Simulation summary

PBEsol predicts that HfTiFe8Zn2 [P-4m2] (2 + 2 superlattice) (remark: doubtful) has a volume of 12.2 A^3/atom. HSE06 predicts that intermetallic Nb<sub>3</sub>TaTiMo<sub>2</sub> [R3m] (1/1 SL) has a calculated band-gap energy of 0.00 eV. PBEsol gives LaCmBr<sub>3</sub>Cl<sub>3</sub> [P-6] (1/1 SL) a theoretical density of 5.647 g cm⁻³, an average distance from each atom to its closest neighbor of 2.938 Å, a lattice parameter along the a axis of 7.609 Å, a lattice constant c of 4.293 Å, a mean separation ⟨d⟩ between chlorine and its 3 closest neighbors of 2.911 Å and a mean separation ⟨d⟩ between bromine and its 3 closest neighbors of 3.023 Å. r2SCAN gives In<sub>8</sub>BiSb (indium bismuth antimonide) [P-3m1] (1/1 SL) a heat of formation of 0.06 eV per atom.